the aqueous cleavage of the Si-Ge bond of Si(OH)-Ge at a corner of a ten-atom cage cut from silicon and capped with H, as on a (111) face, with Si elsewhere (a cluster model of SiGe) by HF (3 additional explicit water molecules, 1 M etchant, associative mechanism) was studied in LC-ωPBE-D3(BJ)/SMD//B3LYP-D4 (remark: this method missed its lab check; no saddle was found, so a constrained structure stands in for it), where its relative free energy of TS2 at 25 °C (Si-Ge cleavage, separated reactants taken as zero) equals 88.6 kJ/mol.
A surface Ta atom (bonded to 3 N, and to O of the adsorbate; level with the adsorbate-free surface's top heavy atom) beside reacted MeOH (split into CH3O (on Ta) and H (on Ta)) on bare θ-TaN(0001), ending in Ta (coverage 1.12 per nm²) was studied in RPBE ΔSCF on r2SCAN+rVV10 geometries (remark: its lab check passed, but had no case like this; the surface is metastable, as it has a lower form; other products may be lower), where its Ta 4f7/2 chemical shift referenced to the substrate's own Ta 4f7/2 line equals -0.52 eV.
An ordered monolayer of the carboxylic acid C7H6O2 (R-COOH → RCOO* + ½ H2, R = phenyl) on Ta(110) (clean surface) (packing density 3.72 molecules/nm², 2 per supercell) was studied in BEEF-vdW on rev-vdW-DF2 geometries (remark: not checked against measurements; a carboxylate has bent over, and binds through its carbon too), where its ΔE_rxn per molecule (vs uncoated surface + gas, negative if favourable) equals -3.09 eV.
Within DFT (PBEsol), the band of the symmetric Si-O stretch of OH bonded to Si (mixed with the bend of OH bonded to Si; one mode per cell) on amorphous SiO2 surface with 2.1 trimethylsiloxy and 2.1 OH groups per nm² (lateral cell size 1.5 nm²) (remark: such values missed their lab check in r2SCAN+rVV10; one small patch, and a learned potential made the glass) is found to have a harmonic frequency of 934 1/cm.
A metal with a share of the trapped electrons at an O vacancy (charge 0) in In-Ga-Zn oxide (amorphous, 3:1:2 metal atomic ratio) was studied in HSE06 ΔSCF on r2SCAN geometries (remark: not checked against measurements; a learned potential made the glass; some sites may ionize in a larger cell; some sites include a lasting rearrangement of the glass), where its mean In 3d core-level binding-energy shift over the 11 sites bonded to 5 O (relative to the In mean in the defect-free film) equals -0.37 eV.
A Zn atom (bonded to 5 O at 2.01 to 2.16 Å) in amorphous InZnO_x (In/Zn = 1/5) (defect-free quenched configuration #4) was studied in r2SCAN with semicore states (remark: such values missed their lab check; a learned potential made the glass), where its ⁶⁷Zn NMR quadrupolar coupling parameter C_Q equals 21.1 MHz.
Rh(CH3C(O)CHC(CH2)O)(acac)2 adsorbed on Rh(111) precovered with 23.5 B per nm² (1.57 nm² cell, acac: acetylacetonate) was studied in rev-vdW-DF2 (remark: this method missed its lab check on clean surfaces; the surface itself rearranges; the layer rearranges into a lower form than its reference; the search may have missed a lower arrangement of the layer), where its change in E_ads with respect to the pristine surface (positive = less strongly bound) equals -0.95 eV.
Interstitial Si in MgZn7Se8 (space group F-43m) (an ordered alloy) was studied in r2SCAN with HSE06 band edges (remark: a lower state may be missing; the guest may have taken a host atom's site; an unsure finite-size correction), where its ZPL of the conduction-band-to-defect transition (initial charge state +4) equals 1.39 eV, its lattice relaxation energy for electron capture by the +4 charge state equals 0.64 eV and its configuration-coordinate crossing-point barrier for electron capture by the +4 charge state equals 0.22 eV.
Within r2SCAN with HSE06 band edges, a Cu atom occupying a Zn lattice site in orthorhombic ordered Mg0.5Zn0.5O (space group Pmc2_1, orthorhombic) (ordered structure, atoms exchanged with the bulk elements) (remark: not checked against measurements) is found to have a defect formation energy with E_F halfway between the VBM and CBM of 2.61 eV and an equilibrium charge state for a mid-gap Fermi level of 0.00 e.
Within r2SCAN meta-GGA, F diffusion along the (10-11)[1-210] symmetric tilt grain boundary in hcp Ru (remark: this method missed its lab check) is found to have an E_seg relative to the most stable bulk Ru site (negative = bound) of -0.73 eV.
The band of the Mo-O stretch of O bonded to Ir and Mo (one mode per cell) at the reacting site after the step MoO2Cl2 → MoOCl2* + O* on bare (111)-oriented Ir (lateral cell size 1.0 nm²) was studied in DFT (PBEsol) (remark: the product may have lower forms), where its mean bond distance of the stretching bonds equals 1.748 Å.
Within r2SCAN ΔSCF, B on Si's site next to Ge on Si's site in 4H-SiC (space group P63mc) (4H polytype, charge -1, on the Si site with 4 C at 1.89 to 1.90 Å, atom: Ge with 4 C at 1.96 to 1.98 Å, part of the defect) (remark: such values missed their lab check) is found to have a Ge 2p BE shift referenced to the germanium-on-silicon defect with charge 0 of -0.51 eV, an initial-state contribution to the Ge 2p core-level shift relative to substitutional Ge on the Si site in charge state 0 of -0.50 eV and a Ge 2p XPS shift due to final-state effects (referenced to germanium substituting for silicon in the 0 charge state) of -0.01 eV.
A C atom occupying a Se lattice site in cubic ordered ZnSe0.25S0.75 (space group P-43m, cubic) (ordered alloy) was studied in DD-RSH-CAM (remark: a further charge may be stable), where its lowest value of q among the stable charge states equals -2 e.
Within PBEsol on HSE06 geometries, an In vacancy with added H (charge +1; spin moment 1 μB; 1.6 Å into the amorphous In3GaZn2O8 from the interface; nearest its centre are Zn at 1.1 Å, O at 1.6 Å and O at 2.0 Å) in a stack of amorphous Al2O3 on an amorphous In3GaZn2O8 substrate (remark: atoms' shifts narrowly missed their lab check; one small model of the interface; the passivant doesn't stay bonded at the defect) is found to have an initial-state contribution to the defect-induced Zn 2p binding-energy shift of an atom 1.1 Å from the defect's center of 0.18 eV, an initial-state contribution to the defect-induced O 1s binding-energy shift of an atom 1.6 Å from the defect's center of 1.56 eV, an initial-state contribution to the defect-induced O 1s binding-energy shift of an atom 2.0 Å from the defect's center of -0.24 eV, an initial-state contribution to the defect-induced O 1s binding-energy shift of an atom 2.1 Å from the defect's center of -0.03 eV, an initial-state contribution to the defect-induced In 3d binding-energy shift of an atom 2.4 Å from the defect's center of 0.36 eV and an initial-state contribution to the defect-induced O 1s binding-energy shift of an atom 2.7 Å from the defect's center of 0.35 eV.
A Be atom occupying an In lattice site in c-indium sesquioxide (charge -1, C1 symmetry, local vibrational mode: the 2nd highest of 3 found about its light atoms) was studied in RPBE at r2SCAN's lattice (remark: its lab check passed, but had no case like this), where its harmonic vibrational frequency equals 743 1/cm.
a near-interface V_C at the polar faces of 4H-SiC under nitrided SiO2 (6.4 Å into the 4H-SiC from interface 1, the Si face, (0001), of 4H-SiC against nitrided SiO2, at a site bonded to 4 Si) was studied in HSE06 hybrid DFT (remark: one site in one model), where its integrated spin density in charge state 0 equals 0.00 Bohr magnetons and its d_min(Si–Si) across the vacancy, q = 0 equals 2.64 Å.
An O atom (neighbours In at 2.10 Å (which has 6 O), In at 2.13 Å (6 O), In at 2.18 Å (5 O), In at 2.39 Å (4 O); 3.07 Å from the defect) at an O vacancy (charge 0; the missing O was bonded to 4 In; nearest metals In at 1.9 Å, In at 2.2 Å, In at 2.3 Å, In at 2.7 Å and In at 3.9 Å) in In-Ga-Zn oxide (amorphous, 4:1:1 metal atomic ratio) was studied in LAK with a full core hole on r2SCAN geometries (remark: such values missed their lab check; a learned potential made the glass), where its change in oxygen K-edge X-ray absorption onset energy from that of the same atom without the defect equals -0.88 eV and its shift of the intensity-weighted mean energy of the O K-edge absorption vs. the same atom with the defect absent equals -0.06 eV.
The band of the wag of NH2 bonded to Al (mixed with the torsion of NH3 bonded to Al; torsion of NH2 bonded to Al; the 4th highest in wavenumber of 4 such; 2 modes per cell) on AlN(0001) surface with 75% of the surface Al sites terminated by NH2 and 25% by NH3 (lateral cell size 1.0 nm²) was studied in DFT (PBEsol) (remark: not checked against measurements; the slab has an unscreened polarization field; rough, from few k-points), where its IR band intensity per simulation cell (sum over both field directions parallel to the surface) equals 110 km/mol.
Within r2SCAN on HSE06 geometries, a Be atom occupying a Ga lattice site neighboring a Ca atom occupying a Ga lattice site in wurtzite gallium(III) nitride (charge -1, spin 1/2, about C1 symmetry, nucleus: Ga with 4 N at 1.91 to 1.98 Å, 1.98 Å from the atom with the most spin) is found to have a ⁶⁹Ga quadrupole coupling constant of 14.4 MHz and a net unpaired spin inside the atomic Voronoi polyhedron of -0.006 electrons.
Within RPBE on r2SCAN geometries, Ca diffusion by exchange with a vacancy in hexagonal niobium disilicide (space group P6_222, hexagonal) (Si-site substitutional–vacancy pair, vacancy also on the Si site) (remark: the same calculation in r2SCAN missed its lab check) is found to have an activation energy of diffusion at a fixed vacancy concentration of 0.44 eV.
the decomposition of SiH3CH3* to SiH2CH3* + H* over silicon-terminated C54 TiSi2(111) with additional preadsorbed silicon (8.8 atoms/nm²) (simulation cell of 1.36 nm² in the surface plane) was studied in RPBE//rev-vdW-DF2, where its reverse reaction barrier with respect to separately adsorbed products equals 1.51 eV and its transition-state level on the energy profile, with the gas-phase reactant as zero equals 1.15 eV.
Within HSE06 hybrid DFT, a Ga vacancy near the Al2SiO5/GaN(0001) interface (GaN (000-1) N-face against Al2SiO5, interface 2, 4.1 Å into GaN, site bonded to 4 N) (remark: one site in one model; a nearby site is lower; a lower state of another sort isn't counted; this method missed its lab check) is found to have an ε_vert(-2→-3) − E_VBM(GaN) of 3.09 eV, a lattice relaxation energy following the vertical -2 → -3 transition of 0.80 eV, an ε_vert(-3→-2) − E_VBM(GaN) of 1.71 eV, a lattice relaxation energy following the vertical -3 → -2 transition of 0.58 eV and a configuration coordinate displacement ΔQ for the -2/-3 transition of 2.2 amu^½ Å.
Zr on Hf's site next to interstitial Cu in monoclinic HfO2 (space group P21/c) (charge 0, spin 1/2, about C1 symmetry) was studied in PBEsol on HSE06 geometries (remark: this charge is never the stable one), where its net unpaired spin on all copper atoms combined equals 0.24 electrons, its net unpaired spin on all hafnium atoms combined equals 0.20 electrons, its net unpaired spin on all oxygen atoms combined equals 0.36 electrons and its net unpaired spin on all zirconium atoms combined equals 0.20 electrons.
Within rev-vdW-DF2, the reaction Al(N(CH3)2)2(Me-amd)* → Al(N(CH3)2)2* + Me-amd* on Al/Cu-terminated η2-CuAl(001) (axes b < c < a) (Me-amd: N,N'-dimethylacetamidinate) (remark: the barrier may be too low, as DFT didn't follow the whole path) is found to have an aluminum-nitrogen distance in the activated complex (bond being broken) of 2.69 Å, a rigid-slab imaginary frequency at the first-order saddle point, given as a positive number of 70 1/cm, a net Bader charge of the adsorbate at the transition state of -0.66 e and a ΔZPE‡ (forward) of -0.06 eV.